Calculated properties

amorphous As30Ge18Si10Te34.4Se7.6 / a learned potential / density 4.765 g/cm³ / number density 32.50 atoms/nm³ / mean coordination 2.899
SiAlON glass (33.9 at.% Si, 6.5 at.% Al, 23.9 at.% O and 35.8 at.% N) / r2SCAN+rVV10 (remark: a learned potential made the glass) / density 2.905 g/cm³ / Young's modulus 186 GPa / mean coordination of the cations 4.05 / mean bond length 1.729 Å / formation energy -1.77 eV/atom
SiCaON glass (27.9 at.% Si, 10.8 at.% Ca, 50.9 at.% O and 10.4 at.% N) / r2SCAN+rVV10 (remark: a learned potential made the glass) / density 2.655 g/cm³ / Young's modulus 79.0 GPa / mean coordination of the cations 4.57 / mean bond length 1.940 Å / formation energy -2.74 eV/atom
indium gallium germanium oxide glass (Ga/(In+Ga+Ge) = 0.37, Ge/(In+Ga+Ge) = 0.1) / r2SCAN+rVV10 (remark: a learned potential made the glass) / density 6.109 g/cm³ / Young's modulus 108 GPa / mean coordination of the cations 5.14 / mean bond length 2.041 Å / formation energy -1.86 eV/atom